DFT results

| Crystal | Symmetry | Functional | ħω_ph at 50% of cumulative ρ(77 K) [meV] |
|---|---|---|---|
| LaPtSi2 | Cmcm | r2SCAN | 14 |
| Ni<sub>8</sub>Ge<sub>2</sub>B<sub>3</sub> | Pmmn, #59 | PBEsol | 15 |
| LaRhBN | P4/nmm | r2SCAN | 14 |
| Ca<sub>4</sub>Ir<sub>7</sub>Sb<sub>6</sub> | Im-3m, #229 | r2SCAN | 12 |